Computed values

SnZrSrBaO6 in Pmm2, #25, superlattice with 2/2 periodicity by MACE-MPA-0 (machine-learned potential) → energy of formation -2.86 eV per atom